amorphous-phase InGaZnO<sub>4</sub>, O atom (bonded to 1 In, 1 Ga and 1 Zn; to 1 In and 2 Ga without the defect; 1.50 Å from the defect) at interstitial H (charge -1; as a hydroxyl; nearest metals Ga at 2.2 Å, Ga at 2.5 Å, Ga at 2.7 Å, Zn at 2.8 Å and In at 3.0 Å) | HSE06 on r2SCAN geometries (remark: such values missed their lab check; a learned potential made the glass; metals trap two of the electrons, and in HSE06 such forms are almost never as stable as charge +1; includes a lasting rearrangement of the glass) | quadrupole coupling C_Q of ¹⁷O 3.68 MHz